Computed values

The reaction Se-Se + H2 → Se-H + H-Se of one molecule with one Se-Se bond in GeSe₂ with an amorphous structure (at one 2.35 Å bond picked as typical, with the attacked Se bonded to 1 Se and 1 Ge, and the leaving Se to 1 Se and 1 Ge at an angle of 94° to the bond, with the molecule beside it, before it reacts) was studied in r2SCAN+rVV10 (remark: a learned potential made the glass), where its distance of the leaving Se from the Se under attack equals 2.35 Å, its Se–H attack distance (target atom to the attacking atom of the molecule) equals 3.23 Å, its d(H_attacking–H_transferred) equals 0.75 Å and its separation between the departing selenium and the hydrogen being transferred equals 3.43 Å.